DFT results

According to HSE06, In2O(PO4) [P-1] has a theoretical direct band gap of 3.60 eV and a theoretical band gap including spin-orbit coupling of 3.35 eV. At the HSE06 level, Ca5Si2N6 [C2/c] shows a theoretical direct band gap of 3.54 eV, a theoretical density of 3.07 g/cm^3 and an energy above the lowest-energy combination of other phases of -34 meV per atom. At the HSE06 level, RbCuZrTe3 [P21/m] shows a theoretical direct band gap of 0.55 eV and a theoretical band gap including spin-orbit coupling of 0.32 eV. According to HSE06+D3, Cs3Ag2F6 [C2/c] has a theoretical direct band gap of 2.56 eV, a theoretical band gap including spin-orbit coupling of 2.51 eV, a theoretical density of 5.30 g/cm^3 and an energy above the lowest-energy combination of other phases of 11 meV per atom.